BLYP gives PbGe₃O₈ (space group C2/m, no. 12) (uniaxial [010] strain of -1.6%) a m_h* (harmonic average over directions) of 1.679 m₀.
r²SCAN gives Fe₄CoBi₄ (space group I4/m, no. 87) (at the lattice parameters of Fe₄CoSb₄) a nearest-neighbor distance averaged over all atoms of 2.548 Å and an average of the 6 shortest interatomic distances from the Bi site of 2.783 Å.
r²SCAN gives ScNb₂O₆ (space group P2₁, no. 4) a mean density of states in a window of roughly ±0.4 eV centred on E_F of 0.378 states/eV per atom.
mBEEF predicts that CH₃N₃O₂Se (space group P-1, no. 2) ((010)-plane biaxial strain: +1.6%) has a calculated band-gap energy of 4.16 eV.
DD-r2SCANH predicts that Na₃InCl₆ (space group R3, no. 146) (under 3 GPa pressure) has a calculated band-gap energy of 7.39 eV.
HSE06+D3 predicts that C18H14O2Se2 (space group P-1) has a longest C–neighbour distance in the first coordination sphere of 1.424 Å.
MACE-MPA-0 (machine-learned potential) predicts that La4Si2O (space group I4/mmm) (remark: without LO-TO splitting) has a highest optical phonon frequency at Γ of 332 cm^-1.
GGA-PBEsol predicts that MgAgScSe₃ (space group Cm, no. 8) has a G_H of 8.58 GPa, a Hill-averaged Young's modulus of 24.38 GPa, a ν_H of 0.421, a longitudinal acoustic velocity (polycrystalline average) of 3.822 km s⁻¹ and a polycrystalline shear wave velocity of 1.409 km s⁻¹.
r2SCANh predicts that Ruddlesden-Popper barium orthostannate (uniaxial [110] strain of -1%) has an absorption edge at α = 10 μm⁻¹ of 5.217 eV, a reflectance R at λ = 589 nm of 10.55 %, a real part of the complex refractive index at 589 nm of 1.962, an extinction coefficient κ (λ = 589 nm) of 0.000, a real part of the complex refractive index at 193 nm of 2.412 and an extinction coefficient κ (λ = 193 nm) of 0.431.
DD-RSH-CAM gives CuC₄N₆ (space group P4₂/mnm, no. 136) a magnetic moment per atom of 0.09 μB per atom.
r²SCAN gives NbNiNO (space group P4/nmm, no. 129) a V/N of 9.4 Å^3/atom.
GGA-PBEsol predicts that Mn2Fe3Pt2Ni (space group Pmm2) (remark: not the ground state; doubtful: it relaxed to a cell whose proportions differ from the given one's by over 8%) has a mean density of states in a window of roughly ±0.2 eV centred on E_F of 1.312 states/eV per atom, a spin polarization P close to the Fermi level of -15.21 % and a maximum local spin moment of 2.925 Bohr magnetons.